Ta3Nb2C5 (C2/m, No. 12), neutral Ta on the Nb site (Ta_Nb), cell size N_atoms = 30 / DFT (r2SCAN) / near-Fermi-level density of states (DOS, window half-width ≈ 0.4 eV): 0.308 states/eV per atom
WVS4 (P-6m2), Ga substituting for V, 1 in 4 / PBE+D3(BJ) / near-Fermi-level density of states (DOS, window half-width ≈ 0.4 eV): 0.367 states/eV per atom / DOS spin polarization near E_F: 12.50 % / net spin magnetic moment per cell: 2.364 μB / highest spin moment of any atom: 0.728 μB
In6As2Sb3P (Cm, No. 8) / revPBE / near-Fermi-level density of states (DOS, window half-width ≈ 0.4 eV): 0.372 states/eV per atom
Cu3Au-type Ag3Au / DFT-PBE / near-Fermi-level density of states (DOS, window half-width ≈ 0.4 eV): 0.281 states/eV per atom / VRH shear modulus G: 28.17 GPa / isotropic Young's modulus in the Voigt–Reuss–Hill (VRH) scheme: 77.43 GPa / alloy formation energy referenced to the Fm-3m phases of gold and silver: -45.25 meV atom⁻¹
SrCd2PSb (P3m1, No. 156) / DFT-PBEsol / near-Fermi-level density of states (DOS, window half-width ≈ 0.4 eV): 0.049 states/eV per atom
Pb2PF (R-3m, No. 166), S at the P position (S_P), 12.5% S substitution / DFT (r2SCAN) (remark: doubtful) / near-Fermi-level density of states (DOS, window half-width ≈ 0.4 eV): 0.141 states/eV per atom
ScCrC2 (P63/mmc, No. 194), N at the C position (N_C), 1 of 16 replaced / TPSS / near-Fermi-level density of states (DOS, window half-width ≈ 0.4 eV): 0.502 states/eV per atom
Ta3Br8, sheet / DFT-PBEsol (remark: doubtful: the average over energy may be far from the value at the Fermi level itself, and can even change the other way) / near-Fermi-level density of states (DOS, window half-width ≈ 0.4 eV): 0.255 states/eV per atom
Co2AlPb2 (P-3m1, No. 164), neutral missing Co atom (v_Co), cell size N_atoms = 30 / DFT (LDA) / near-Fermi-level density of states (DOS, window half-width ≈ 0.4 eV): 0.842 states/eV per atom
ZrTiMoSi6 (P2, No. 3), Hf at the Zr position (Hf_Zr), 1 of 4 replaced / DFT-PBEsol / near-Fermi-level density of states (DOS, window half-width ≈ 0.4 eV): 0.298 states/eV per atom
TaMoS4 (P-6m2, No. 187), I at the S position (I_S) (next to 3 Mo), 1 of 36 replaced / PBE+D3(BJ) / near-Fermi-level density of states (DOS, window half-width ≈ 0.4 eV): 0.292 states/eV per atom
HfZrGe2S2 (P4mm, No. 99), neutral missing Zr atom (v_Zr), cell size N_atoms = 24 / DFT-PBE / near-Fermi-level density of states (DOS, window half-width ≈ 0.4 eV): 0.220 states/eV per atom